At the r²SCAN+rVV10 level, Hg3RuO2F6 (No. 164) shows a formation enthalpy of -1.5 eV per atom.
According to r2SCAN, Fe3Ni6Cu (No. 11) has a formation enthalpy of 0.0 eV per atom.
At the r2SCAN level, MgNbNi6 (No. 123) shows a formation enthalpy of -0.2 eV per atom.
At the r2SCAN level, Ni5GaAs2 (No. 71) shows a formation enthalpy of -0.3 eV per atom.
According to r2SCAN, NiRh2Ir9 (No. 123) has a formation enthalpy of 0.0 eV per atom.
At the r2SCAN level, Tb3Al2 (No. 136) shows a formation enthalpy of -0.4 eV per atom.
According to r2SCAN, Sc3ZrCo (No. 12) has a formation enthalpy of 0.0 eV per atom.
At the r2SCAN level, Ag3Te (No. 221) shows a formation enthalpy of 0.0 eV per atom.
At the r2SCAN level, CoPd5Pt6 (No. 71) shows a formation enthalpy of -0.1 eV per atom.
At the r²SCAN+U level, BaFe(PO4)F2 (P21/c) shows a formation enthalpy of -2.9 eV per atom.
According to r²SCAN+rVV10, C17H10Br2O4S (No. 2) has a formation enthalpy of -0.1 eV per atom.
According to r²SCAN+rVV10, Rb2KHTe (No. 123) has a formation enthalpy of -0.9 eV per atom.
At the r2SCAN level, ordered Na0.5Li0.5GeF3 (No. 15) shows a formation enthalpy of -2.6 eV per atom.
At the r2SCAN level, Y6CoAl2 (Imm2) shows a formation enthalpy of -0.2 eV per atom.
According to r2SCAN, Ni6Zn5Si (No. 71) has a formation enthalpy of -0.3 eV per atom.
At the r²SCAN+rVV10 level, Rb4PdP2Se8 (No. 2) shows a formation enthalpy of -0.9 eV per atom.
According to r2SCAN, Sc4NiTe (No. 62) has a formation enthalpy of -0.6 eV per atom.
At the r2SCAN level, SrTcO3 (No. 74) shows a formation enthalpy of -2.4 eV per atom.
According to r2SCAN, SrPdCuAl (No. 160) has a formation enthalpy of -0.5 eV per atom.
At the r²SCAN+rVV10 level, Rb2CdInBr5 (Cmc21) shows a formation enthalpy of -1.3 eV per atom.
At the r2SCAN level, PbSc2(SeO3)4 (No. 1) shows a formation enthalpy of -1.7 eV per atom.
According to r2SCAN, Sc4CoRh (No. 15) has a formation enthalpy of -0.4 eV per atom.
At the r2SCAN level, CoAl3 (No. 12) shows a formation enthalpy of -0.4 eV per atom. In the lab, CoAl3 (phase not stated) shows a formation enthalpy of -36.4 kcal/mol (298 K).
According to r²SCAN+U, AgCu2NiCl6 (No. 2) has a formation enthalpy of -0.7 eV per atom.
According to r2SCAN, CaCuIn6 (P4/mmm) has a formation enthalpy of -0.2 eV per atom.
At the r2SCAN level, EuMg5As4 (No. 164) shows a formation enthalpy of -1.0 eV per atom.
According to r2SCAN, Tl2AgPu3O12 (No. 12) has a formation enthalpy of -1.9 eV per atom.
According to r²SCAN+rVV10, KNa2Tl3I6 (No. 12) has a formation enthalpy of -1.1 eV per atom.
At the r2SCAN level, Ti8MnSn2 (Immm) shows a formation enthalpy of -0.2 eV per atom.
At the r²SCAN+rVV10 level, Rb2BaCaCl6 (P21/c) shows a formation enthalpy of -2.6 eV per atom.
At the r2SCAN level, Ba3SrPa2N6 (C2/m) shows a formation enthalpy of -1.3 eV per atom.
According to r2SCAN, ordered LiGa0.5Al0.5O2 (No. 31) has a formation enthalpy of -2.6 eV per atom.